diffusion of the pair of substitutional Co and a vacancy on Si sites along the (114)[1-10] symmetric tilt grain boundary in C11b MoSi2
functional: DFT (r2SCAN)
remark: not checked against measurements; may be too low, as the bulk's cell is small
migration barrier in the easiest direction minus the bulk's, plus the segregation energy: -3.95 eV

diffusion of the Si vacancy along the coincidence interface of tetragonal MoSi2(110) with TiN(001), 6:12 coincidence cell, rotation angle 1.7°, TiN strained by 2.7% and -3.8%
functional: DFT (PBEsol)
remark: the same calculation in r2SCAN missed its lab check; an idealized interface
migration barrier in the easiest direction minus the bulk's, plus the segregation energy: -1.28 eV

diffusion of the Si self-interstitial along the (114)[1-10] symmetric tilt grain boundary in C11b WSi2
functional: RPBE
remark: not checked against measurements; may depend on the cell's width
migration barrier in the easiest direction minus the bulk's, plus the segregation energy: -3.65 eV

diffusion of the Al self-interstitial along the coincidence interface of RuAl(110) with Ta-terminated WC-type TaN(0001), 6:10 coincidence cell, rotation angle 24.7°, TaN strained by 1.6% and -0.5%
functional: RPBE
remark: the same calculation in r2SCAN missed its lab check; an idealized interface; the defect's lowest form includes an antisite, and might come apart; a path might leave an antisite behind
migration barrier in the easiest direction minus the bulk's, plus the segregation energy: -0.53 eV